DFT results

Crystal  Space group  System  Method  Remark  Result
TaMoW2  Fm-3m  at the lattice parameters of TaNbW2  DFT-r2SCAN  -  total EPC strength λ 0.236; electron MFP at 300 K 18.26 nm
Pd3In  Pm-3m  -  LDA+SOC  doubtful  mean Fermi speed 3.399 10⁵ m/s
Sn5SSe2Te2  I4mm  on the lattice of Pb5SSe2Te2  CAM-B3LYP+SOC  -  calculated smallest direct gap 2.595 eV
ordered TiPtNiIn0.5Al0.5  P-4m2  uniaxial strain ∥ [001]: -1%  DFT-r2SCAN  -  softest optical mode frequency at q = 0 (negative if unstable) 56.34 cm⁻¹